First-principles data

## monolayer of SnSe isostructural with SnS, at +2% strain along the armchair axis with the other axis held, in a form with no polar shift, on the polar form's lattice
r2SCAN meta-GGA results
remark: not checked against measurements
ΔE vs. the polar structure: 217.47 meV per 4-atom cell

## an SnS-type monolayer of GeS, at -2% strain along the zigzag axis with the other axis held, in a form with no polar shift, on the polar form's lattice
r2SCAN meta-GGA results
remark: not checked against measurements
ΔE vs. the polar structure: 1038.42 meV per 4-atom cell